Simulation summary

Nb₂Co in I4/mcm, (110) biaxial strain, ε = -1.5% by DFT-HSE06 => computed bandgap energy 0.00 eV
In₃PAsSb in C222₁ by DFT-r2SCAN => computed bandgap energy 0.26 eV